| formula | space group | case | theory | remark | energy of substitution [eV] |
|---|---|---|---|---|---|
| trigonal Hf2PtS6 | P-3m1 | P at the S position (site 3 of 3), substitution level 1/24 | rVV10 | - | 2.62 |
| Ga3Al2BAs6 | P1 | Hg substituting for Al (site 1 of 2), 1 in 4 | HSE06 | - | 2.26 |
| K2BaSnI6 | R3 | Rb substituting for K (site 1 of 2), 1 in 6 | HSE06 | doubtful: it includes the strain energy of another functional's geometry | -0.05 |
| Cs2PbZn2S4 | C2/m | Cl substituting for S (3-fold site), 1 in 12 | MACE-MPA-0 (machine-learned potential) | - | -0.21 |
| orthorhombic RbKAu2S2 | Amm2 | P at the S position (6-fold site), substitution level 1/8 | HSE06 | - | 1.70 |
| FeCo3Si4 | R3 | As substituting for Si (next to 6 Co, 1 Fe and 6 Si), 1 in 16 | r2SCAN | - | 1.48 |
| monoclinic Ag2HgGeSTe3 | Cm | Br at the S position, substitution level 1/4 | optPBE-vdW | doubtful: it includes the strain energy of another functional's geometry | -0.13 |
| tetragonal In4PAsSb2 | P-4m2 | Ge at the Sb position, substitution level 1/8 | PBEsol | - | 0.61 |
| BeO | P42/mnm | H substituting for O, 1 in 32 | MS-PBEl | doubtful: it includes the strain energy of another functional's geometry | 8.72 |
| orthorhombic Cd4Zn3S7 | Imm2 | P at the S position (site 4 of 7), substitution level 1/14 | MACE-MPA-0 (machine-learned potential) | - | 1.49 |
| wolframite-type magnesium molybdate | - | Pb at the Mg position, substitution level 1/4 | PBEsol | - | 4.25 |
| Nb6WRh | Pm-3 | Mn substituting for W, 1 in 4 | PBEsol | - | -0.22 |
| hexagonal Sr5InGa5 | P-6m2 | Ca at the Sr position (5-fold site), substitution level 1/15 | SevenNet-l3i5 (machine-learned potential) | - | -0.08 |
| tetragonal iron hemiboride | - | Al at the B position, substitution level 1/8 | PBEsol | - | 2.35 |
| tetragonal Ba2Pd4AuGe3 | P-4m2 | Cu at the Au position, substitution level 1/4 | PBEsol | - | 0.37 |
| Pd3Ag13 | Amm2 | Au substituting for Ag (site 4 of 7), 1 in 26 | r2SCAN | - | -0.20 |
| FeSi | Pm-3m | Sb substituting for Fe, 1 in 16 | PBEsol | - | 7.70 |
| Te3As4 | R-3m | P substituting for As (3-fold site), 1 in 16 | SevenNet-0 (machine-learned potential) | doubtful: it includes the strain energy of another functional's geometry | 0.37 |
| trigonal SrSnTeO6 | P312 | Ge at the Sn position, substitution level 1/6 | r2SCAN | - | 0.01 |
| trigonal Bi2SbSe3 | P-3m1 | Sn at the Bi position (site 2 of 2), substitution level 1/12 | PET-OMAD-S+D3(BJ) (machine-learned potential) | - | -0.25 |
| 4Ha-tantalum(IV) selenide | - | Nb at the Ta position (site 1 of 3), substitution level 1/12 | r²SCAN+D3(BJ) | - | -0.18 |
| tetragonal CaCrNiAs2 | I-4m2 | Cu at the Cr position, substitution level 1/5 | r2SCAN | doubtful | 0.74 |
| monoclinic CdSnAsSb | Cc | Mg at the Cd position, substitution level 1/8 | HSE06 | - | -0.64 |
| rhombohedral Sr3ZnN | R-3m | Mg at the Zn position, substitution level 1/7 | HSE06 | - | 0.21 |